Simulation summary

formula, method, remark, "reaction energy E_rxn, non-interacting separate adsorbates [eV]"
reaction Si2* → 2 Si* on Si-terminated tetragonal MoSi2(112), r2SCAN+rVV10//rev-vdW-DF2, not checked against measurements; the surface itself rearranges, 0.08